Ag at the Σ5 (310)[001] symmetric tilt grain boundary in fcc Cu, substituting for Cu, 1.24 solute atoms per nm²; LAK + Landauer transport (remark: the same calculation in r2SCAN missed its lab check on pure metals' clean boundaries); solute contribution to the specific grain boundary resistance 0.007 fΩ m²; specific resistance 0.164 fΩ m²; average probability of electron reflection 15.8 %; Landauer G/A 0.9615 ×10¹⁵ S/m²
F at the (10-12)[1-210] symmetric tilt grain boundary in hcp Ru, occupying Ru lattice sites, 1.46 solutes per nm²; PBEsol + Landauer transport (remark: the same calculation in r2SCAN missed its lab check on pure metals' clean boundaries); solute contribution to the specific grain boundary resistance 0.063 fΩ m²; specific resistance 0.606 fΩ m²; average probability of electron reflection 51.2 %; Landauer G/A 0.8458 ×10¹⁵ S/m²
C interstitial at the asymmetric Σ17 (1 -5 5)/(-7 -1 1) grain boundary in bcc Mo (misorientation 61.9°), site ranked 7 of 64 by stability with a machine-learned interatomic potential (1 = most stable), 0.71 solute atoms/nm²; PBEsol + Landauer transport (remark: the same calculation in r2SCAN missed its lab check on pure metals' clean boundaries); solute contribution to the specific grain boundary resistance -0.014 fΩ m²; specific resistance 0.885 fΩ m²; electron reflection coefficient R (mean), (1 -5 5) side incidence 51.2 %; electron reflection coefficient R (mean), (-7 -1 1) side incidence 53.6 %; Landauer G/A 0.5922 ×10¹⁵ S/m²
Ti substituting for Al at the Σ3 (112)[1-10] symmetric tilt grain boundary in CsCl-type NiAl, with 1.24 solute atoms per square nanometre; PBEsol + Landauer transport (remark: the same calculation in r2SCAN missed its lab check on pure metals' clean boundaries; may not be converged); solute contribution to the specific grain boundary resistance 0.136 fΩ m²; specific resistance 0.416 fΩ m²; average probability of electron reflection 30.5 %; Landauer G/A 0.7315 ×10¹⁵ S/m²